EuCs2O2 [P-3m1, #164] | r2SCAN | heat of formation: -1.95 eV/atom
Al2O3 [P21/c] | r2SCAN | heat of formation: -3.25 eV/atom; vs experimental value: Al2O3 (corundum (α), R-3c): formation enthalpy -399.09 kcal/mol (298 K)
Ti3BO [R-3m, #166] | r2SCAN | calculated energy gap: 0.00 eV
Ga4Cu7Sb8 [P3, #143], NM calculation | r2SCAN+rVV10 | cell volume per atom: 22.5 Å³ per atom
perovskite GaYO3 [Pnma, #62] | an optimally tuned hybrid (PBE-based, with a spin-orbit correction) | offset of the lowest direct gap above the band gap, calculated with the optimally tuned hybrid: 0.00 eV
Rh3F4 [P-3, #147] | r2SCAN (remark: the magnetic order is undecided) | highest magnetic moment on any atom: 1.93 μ_B | μ_0M_s: 0.08 T | unsigned degree of spin polarisation at E_F: 9 % | energetic preference for ferromagnetism over the lowest-lying alternative ordering: 0.0 meV per magnetic atom
Fe5GeSi4 [P212121] | r2SCAN | cell volume per atom: 11.3 Å³ per atom
MgCoTe3 [R-3] | r2SCAN+rVV10 | D_calc: 6.37 g/cc | E_compound − E_competing phases: 207 meV atom⁻¹ | atomisation energy per atom: 3.18 eV/atom | DOS at the Fermi level: 0.60 per eV per atom
MnRuO7S [P-3, #147] | HSE06+D3 | calculated energy gap: 1.32 eV
Co6Mn4CrVB6 [Pmm2, #25] | r2SCAN | cell volume per atom: 9.3 Å³ per atom
Ti5Ge4 [Pnma] | r2SCAN | calculated energy gap: 0.00 eV
RhCoGe(100) slab [Cmcm, #63] | r2SCAN | workfunction: 4.62 eV